First-principles data

Within r2SCAN, the (11-22) facet of WCo3 (P-6m2, no. 187) is found to have a surface energy γ of 2.2 J m⁻².

Within r2SCAN, the (20-1) facet of Zr4PtSi4 (C2/m, no. 12) is found to have a surface energy γ of 1.9 J m⁻².

The (001) surface of Mn4Si2B (I4/mmm) was studied in r2SCAN, where its surface energy γ equals 1.4 J m⁻².

The (210) facet of TiMn3Co8Si4 (Pm-3m, no. 221) was studied in r2SCAN, where its surface energy γ equals 2.7 J m⁻².

The (01-12) facet of LiFe6Ge4 (R-3m, no. 166) was studied in r2SCAN, where its surface energy γ equals 1.3 J m⁻².

The (01-11) facet of ordered Zr0.5Ti1.5CrMn3 (P3m1, no. 156) was studied in r2SCAN, where its surface energy γ equals 2.1 J m⁻².

The (10-13) facet of AlSi3C3N (P3m1, no. 156) was studied in r2SCAN (remark: may be polar), where its surface energy γ equals 3.4 J m⁻².

The (10-4) facet of MnFeF5 (P21/c, no. 14) was studied in r2SCAN+U, where its surface energy γ equals 0.5 J m⁻².